Computed values

Lu2O2Te in P-3m1, -0.5% biaxial strain in the (10-10) plane by DD-RSH-CAM+SOC -> computed direct gap Eg,dir 1.172 eV
NaH3N3C3O3Cl in R3m, no. 160, (0001) biaxial strain, ε = -0.75% by DFT-HSE06 -> computed direct gap Eg,dir 6.467 eV
Hg3Te2I2 in I2_13, no. 199 by DFT-HSE06 -> computed direct gap Eg,dir 2.531 eV; vs experiment: Hg3Te2I2 (C2/c): band gap = 1.93 eV (direct)
GaN in R3m, no. 160, (0001) biaxial strain, ε = +1.6% by DFT (LDA) -> computed direct gap Eg,dir 1.611 eV; vs experiment: unstrained GaN (wurtzite, P63mc): band gap = 3.4 eV (at Γ)
Mg2AgInS4 in Cm, no. 8 by SCAN0 -> computed direct gap Eg,dir 2.618 eV
KTlS3 in Cmc21, +2.25% shear strain between [001] and [010] by DSH -> computed direct gap Eg,dir 2.359 eV
BaSrMgMoO6 in F-43m, no. 216, under 10 GPa by DFT-HSE06 -> computed direct gap Eg,dir 3.590 eV
ordered GaP0.25As0.5Sb0.25 in P-42m, no. 111, with the lattice vectors of Al4PAs2Sb by DFT-r2SCAN -> computed direct gap Eg,dir 0.487 eV